HSE06@PBE run on Cl1 Mg2 P1(11-20) surface [P3m1], thickness t = 11.9 Å finished: ionization potential (IP) = 5.5 eV
PBE run on Be3CuO4 [Amm2], F substituting for O (next to 4 Be), 1 in 16 finished: cell parameter a = 2.742 Å, cell parameter along the b axis = 6.846 Å, unit cell dimension c = 7.404 Å, average distance from the dopant site to its 4 nearest neighbors = 2.088 Å, relative variation of the volume per atom = 2.652 %
PBE+D4 run on Cd4Mg2S3Se3 [P-3m1] (remark: doubtful) finished: density of states N(E) averaged over approximately E_F ± 0.4 eV = 0.082 states/eV per atom
PET-OMAD-S (machine-learned potential) run on TaNbN2 (tantalum niobium nitride) [P-6m2], (11-20) face, thickness t = 6.0 Å finished: surface energy = 2.5 J m⁻²